Ga-Zn-O in the amorphous phase (Ga:Zn at. ratio 2:1), O atom (bonded to 2 Ga and 1 Zn; 2.43 Å from the defect) at an O vacancy with one H 2.0 Å away (charge -1; as H on metal; the missing O was bonded to 2 Ga and 2 Zn; the metals nearest to the vacant site are Ga at 1.5 Å, Zn at 1.6 Å, Ga at 2.0 Å, Zn at 2.7 Å and Zn at 2.8 Å); LAK on r2SCAN geometries (remark: such values missed their lab check; a learned potential made the glass; metals trap two of the electrons); NQCC C_Q for ¹⁷O -2.59 MHz
a-InGaZnO (In:Ga:Zn = 1:1:2), O atom (bonded to 1 Ga and 2 Zn; 3.03 Å from the defect) at an O vacancy holding one H (charge +1; as H on metal; the missing O was bonded to 1 In, 1 Ga and 2 Zn; nearest metals Ga at 1.8 Å, Zn at 2.2 Å, In at 2.5 Å, Zn at 2.9 Å and Ga at 3.2 Å); HSE06 on r2SCAN geometries (remark: such values missed their lab check; a learned potential made the glass); NQCC C_Q for ¹⁷O 4.60 MHz
In-Ga-O in the amorphous phase (In:Ga at. ratio 1:2), O atom (bonded to 1 In and 3 Ga; 3.06 Å from the defect) at an O vacancy holding one H (charge +1; as H on metal; the missing O was bonded to 2 In and 1 Ga; nearest metals Ga at 1.7 Å, In at 2.1 Å, In at 2.3 Å, Ga at 3.4 Å and Ga at 3.5 Å); LAK on r2SCAN geometries (remark: such values missed their lab check; a learned potential made the glass); NQCC C_Q for ¹⁷O 2.80 MHz
In-Zn-O in the amorphous phase (In:Zn at. ratio 5:1), O atom (bonded to 2 In and 1 Zn at 1.89 to 2.09 Å), quenched structure 5, no defects; HSE06 on r2SCAN geometries (remark: such values missed their lab check; a learned potential made the glass); NQCC C_Q for ¹⁷O 5.67 MHz
amorphous In-Zn oxide (In:Zn = 2:1), O atom (bonded to 4 In at 2.07 to 2.40 Å), defect-free, quenched sample 5; r²SCAN (remark: such values missed their lab check; a learned potential made the glass); NQCC C_Q for ¹⁷O -3.60 MHz; EFG asymmetry parameter η 0.88
In-Zn-O in the amorphous phase (In:Zn at. ratio 1:3), O atom (bonded to 3 Zn; 3.32 Å from the defect) at interstitial H (charge +1; as a hydroxyl; nearest metals Zn at 2.4 Å, Zn at 2.5 Å, Zn at 2.7 Å, In at 2.8 Å and Zn at 3.0 Å); r²SCAN (remark: such values missed their lab check; a learned potential made the glass); NQCC C_Q for ¹⁷O 4.04 MHz; EFG asymmetry parameter η 0.53
Ga-Zn-O in the amorphous phase (Ga:Zn at. ratio 5:1), O atom (bonded to 2 Ga and 1 Zn; 2.23 Å from the defect) at interstitial H (charge -1; as a hydroxyl; nearest metals Ga at 2.4 Å, Ga at 2.6 Å, Ga at 2.7 Å, Zn at 3.0 Å and Ga at 3.2 Å); r²SCAN (remark: such values missed their lab check; a learned potential made the glass; metals trap two of the electrons); NQCC C_Q for ¹⁷O 4.48 MHz; EFG asymmetry parameter η 0.58
a-InGaZnO (In:Ga:Zn = 2:1:3), O atom (bonded to 2 In, 1 Ga and 1 Zn at 1.87 to 2.39 Å), quenched structure 3, no defects; r²SCAN (remark: such values missed their lab check; a learned potential made the glass); NQCC C_Q for ¹⁷O 2.84 MHz; EFG asymmetry parameter η 0.59
amorphous In-Ga oxide (In:Ga = 3:1), O atom (bonded to 2 In and 1 Ga at 1.87 to 2.11 Å), defect-free, quenched sample 6; HSE06 on r2SCAN geometries (remark: such values missed their lab check; a learned potential made the glass); NQCC C_Q for ¹⁷O 3.70 MHz
In-Ga-O in the amorphous phase (In:Ga at. ratio 1:1), O atom (bonded to 3 In and 1 Ga; 3.33 Å from the defect) at an O vacancy holding two H (charge +2; as one H on metal and a hydroxyl; the missing O was bonded to 3 Ga; nearest metals Ga at 1.9 Å, Ga at 2.0 Å, Ga at 2.4 Å, In at 3.3 Å and Ga at 3.3 Å); LAK on r2SCAN geometries (remark: such values missed their lab check; a learned potential made the glass); NQCC C_Q for ¹⁷O -2.41 MHz
amorphous In-Ga-Zn oxide (In:Ga:Zn = 4:1:1), O atom (bonded to 3 In and 1 Ga; 2.75 Å from the defect) at interstitial H (charge +1; as a hydroxyl; nearest metals In at 2.5 Å, In at 2.6 Å, In at 2.6 Å, In at 2.7 Å and Ga at 2.8 Å); LAK on r2SCAN geometries (remark: such values missed their lab check; a learned potential made the glass); NQCC C_Q for ¹⁷O -2.24 MHz
Ga-Zn-O in the amorphous phase (Ga:Zn at. ratio 1:1), O atom (bonded to 1 Ga and 3 Zn at 1.85 to 2.08 Å), quenched structure 8, no defects; HSE06 on r2SCAN geometries (remark: such values missed their lab check; a learned potential made the glass); NQCC C_Q for ¹⁷O -3.33 MHz
amorphous-phase Ga₂O₃, O atom (bonded to 3 Ga; 2.85 Å from the defect) at interstitial H (charge -1; as a hydroxyl; nearest metals Ga at 2.4 Å, Ga at 2.6 Å, Ga at 2.8 Å, Ga at 2.8 Å and Ga at 2.9 Å); HSE06 on r2SCAN geometries (remark: such values missed their lab check; a learned potential made the glass; metals trap two of the electrons); NQCC C_Q for ¹⁷O 5.66 MHz
a-InGaZnO (In:Ga:Zn = 10:1:1), O atom (bonded to 4 In; 2.94 Å from the defect) at interstitial H (charge -1; as a hydroxyl; nearest metals Ga at 2.7 Å, Zn at 2.7 Å, In at 2.8 Å, In at 3.0 Å and In at 3.2 Å); LAK on r2SCAN geometries (remark: such values missed their lab check; a learned potential made the glass; it may ionize in a larger cell; metals trap two of the electrons, and in HSE06 such forms are almost never as stable as charge +1; includes a lasting rearrangement of the glass); NQCC C_Q for ¹⁷O 1.67 MHz
a-InGaZnO (In:Ga:Zn = 2:3:1), O atom (bonded to 1 In, 1 Ga and 1 Zn; 3.45 Å from the defect) at an O vacancy (charge +2; the missing O was bonded to 2 Ga and 1 Zn; nearest metals Zn at 2.2 Å, In at 2.5 Å, Ga at 2.7 Å, Ga at 3.0 Å and Zn at 3.2 Å); LAK on r2SCAN geometries (remark: such values missed their lab check; a learned potential made the glass); NQCC C_Q for ¹⁷O -2.32 MHz
Ga-Zn-O in the amorphous phase (Ga:Zn at. ratio 1:2), O atom (bonded to 1 Ga and 3 Zn at 1.87 to 2.14 Å), quenched structure 5, no defects; r²SCAN (remark: such values missed their lab check; a learned potential made the glass); NQCC C_Q for ¹⁷O 2.35 MHz; EFG asymmetry parameter η 0.41
a-InGaZnO (In:Ga:Zn = 1:2:1), O atom (bonded to 2 Ga and 1 Zn at 1.87 to 1.96 Å), quenched structure 7, no defects; HSE06 on r2SCAN geometries (remark: such values missed their lab check; a learned potential made the glass; the sign means little, as η is near 1); NQCC C_Q for ¹⁷O 5.34 MHz
In-Ga-O in the amorphous phase (In:Ga at. ratio 1:5), O atom (bonded to 3 Ga; 3.17 Å from the defect) at an O vacancy holding one H (charge -1; as H on metal; the missing O was bonded to 3 Ga; nearest metals Ga at 1.9 Å, Ga at 2.1 Å, Ga at 2.2 Å, Ga at 3.2 Å and Ga at 3.3 Å); LAK on r2SCAN geometries (remark: such values missed their lab check; a learned potential made the glass; metals trap two of the electrons, and in HSE06 such forms are almost never as stable as charge +1); NQCC C_Q for ¹⁷O 5.12 MHz
Ga-Zn-O in the amorphous phase (Ga:Zn at. ratio 1:5), O atom (neighbours Zn at 1.86 Å (which has 3 O), Zn at 1.99 Å (4 O), Zn at 2.05 Å (4 O), Zn at 2.08 Å (5 O); 4.0 Å from the defect) at interstitial H (charge -1; as H on metal; nearest metals Zn at 1.6 Å, Zn at 1.7 Å, Zn at 3.1 Å, Zn at 3.5 Å and Ga at 3.5 Å); LAK on r2SCAN geometries (remark: such values missed their lab check; a learned potential made the glass; usually not the lowest form at this charge; includes a lasting rearrangement of the glass); NQCC C_Q for ¹⁷O -2.64 MHz; EFG asymmetry parameter η 0.62
a-InGaZnO (In:Ga:Zn = 3:2:1), O atom (bonded to 2 In and 2 Ga; 2.43 Å from the defect) at an O vacancy holding two H (charge +2; as one H on metal and a hydroxyl; the missing O was bonded to 2 In and 2 Ga; nearest metals Ga at 1.7 Å, In at 2.3 Å, In at 2.4 Å, Ga at 2.6 Å and In at 3.5 Å); r²SCAN (remark: such values missed their lab check; a learned potential made the glass); NQCC C_Q for ¹⁷O -2.12 MHz; EFG asymmetry parameter η 0.75
amorphous In-Ga-Zn oxide (In:Ga:Zn = 3:1:2), O atom (bonded to 3 In and 1 Zn; 3.00 Å from the defect) at interstitial H (charge -1; as a hydroxyl; nearest metals Zn at 2.4 Å, Zn at 2.5 Å, Ga at 2.9 Å, Ga at 3.2 Å and In at 3.3 Å); HSE06 on r2SCAN geometries (remark: such values missed their lab check; a learned potential made the glass; it may ionize in a larger cell; metals trap two of the electrons, and in HSE06 such forms are almost never as stable as charge +1; includes a lasting rearrangement of the glass); NQCC C_Q for ¹⁷O -2.77 MHz
In-Ga-O in the amorphous phase (In:Ga at. ratio 2:1), O atom (bonded to 2 In and 1 Ga; to 2 In and 2 Ga without the defect; 3.26 Å from the defect) at two interstitial H from a split H2 (charge 0; as one H on metal and a hydroxyl; the metals nearest to either H are In at 1.7 Å, Ga at 2.5 Å, In at 2.7 Å, In at 2.8 Å and In at 3.0 Å); r²SCAN (remark: such values missed their lab check; a learned potential made the glass; the sign means little, as η is near 1); NQCC C_Q for ¹⁷O 2.65 MHz; EFG asymmetry parameter η 0.99
a-InGaZnO (In:Ga:Zn = 5:1:6), O atom (bonded to 2 In and 2 Zn; 3.39 Å from the defect) at an O vacancy (charge 0; the missing O was bonded to 1 In and 2 Zn; nearest metals In at 1.3 Å, Zn at 1.7 Å, Zn at 2.7 Å, Zn at 2.8 Å and Zn at 3.2 Å); r²SCAN (remark: such values missed their lab check; a learned potential made the glass; includes a lasting rearrangement of the glass); NQCC C_Q for ¹⁷O -2.89 MHz; EFG asymmetry parameter η 0.54
low-density amorphous InGaZnO₄ (5.24 g/cm³), O atom (bonded to 2 Ga and 1 Zn; 3.24 Å from the defect) at an O vacancy (charge +2; the missing O was bonded to 1 In, 1 Ga and 1 Zn; nearest metals Ga at 2.4 Å, In at 2.5 Å, Zn at 2.6 Å, Ga at 2.8 Å and Zn at 3.3 Å); r²SCAN (remark: such values missed their lab check; a learned potential made the glass); NQCC C_Q for ¹⁷O 5.61 MHz; EFG asymmetry parameter η 0.32
a-InGaZnO (In:Ga:Zn = 1:4:1), O atom (bonded to 1 In, 1 Ga and 2 Zn at 1.96 to 2.17 Å), quenched structure 7, no defects; r²SCAN (remark: such values missed their lab check; a learned potential made the glass); NQCC C_Q for ¹⁷O 2.22 MHz; EFG asymmetry parameter η 0.85
In-Zn-O in the amorphous phase (In:Zn at. ratio 1:2), O atom (bonded to 1 In and 3 Zn at 1.92 to 2.13 Å), quenched structure 7, no defects; HSE06 on r2SCAN geometries (remark: such values missed their lab check; a learned potential made the glass); NQCC C_Q for ¹⁷O -1.14 MHz
amorphous In-Zn oxide (In:Zn = 1:5), O atom (bonded to 4 Zn at 1.89 to 2.05 Å), defect-free, quenched sample 5; HSE06 on r2SCAN geometries (remark: such values missed their lab check; a learned potential made the glass); NQCC C_Q for ¹⁷O -1.93 MHz
amorphous In-Ga-Zn oxide (In:Ga:Zn = 2:1:2), O atom (bonded to 1 In and 3 Zn; 3.05 Å from the defect) at interstitial H (charge +1; as a hydroxyl; nearest metals Zn at 2.3 Å, Ga at 2.5 Å, Zn at 2.5 Å, In at 2.7 Å and Ga at 2.9 Å); HSE06 on r2SCAN geometries (remark: such values missed their lab check; a learned potential made the glass); NQCC C_Q for ¹⁷O 2.98 MHz
amorphous In-Ga-Zn oxide (In:Ga:Zn = 5:1:3), O atom (bonded to 3 In and 1 Zn at 2.01 to 2.18 Å), defect-free, quenched sample 5; HSE06 on r2SCAN geometries (remark: such values missed their lab check; a learned potential made the glass); NQCC C_Q for ¹⁷O -1.86 MHz
a-InGaZnO (In:Ga:Zn = 3:1:1), O atom (bonded to 2 In and 1 Ga; 3.80 Å from the defect) at an O vacancy with one H 3.9 Å away (charge -1; as H on metal; the missing O was bonded to 2 In and 1 Zn; the metals nearest to the vacant site are Ga at 1.1 Å, Zn at 1.8 Å, Zn at 2.0 Å, In at 3.3 Å and Zn at 3.4 Å); HSE06 on r2SCAN geometries (remark: such values missed their lab check; a learned potential made the glass; it may ionize in a larger cell; metals trap two of the electrons, and in HSE06 such forms are almost never as stable as charge +1); NQCC C_Q for ¹⁷O 3.11 MHz
amorphous-phase In₂O₃, O atom (bonded to 3 In; 3.90 Å from the defect) at two interstitial H from a split H2 (charge 0; as one H on metal and a hydroxyl; the metals nearest to either H are In at 1.7 Å, In at 2.7 Å, In at 2.8 Å, In at 2.9 Å and In at 3.2 Å); LAK on r2SCAN geometries (remark: such values missed their lab check; a learned potential made the glass; includes a lasting rearrangement of the glass); NQCC C_Q for ¹⁷O 5.77 MHz